Calculations on a native Hf interstitial (Hf$_{\mathrm{i}}$) in Hf$_{2}$TeS$_{6}$ in C2/m, No. 12 with r2SCAN+rVV10 with HSE06 band edges (remark: further charges may be stable) yield a transition level above valence band (+1/0) of 1.75 eV and a transition level below conduction band (+1/0) of 0.01 eV.
Calculations on the (010) surface plane of CaZnFeAs$_{2}$O$_{10}$ in P-1, No. 2 (top layer Ca (out of CaFe), then O, from the bulk band edges) with r2SCAN+U yield an ionization potential of 5.78 eV.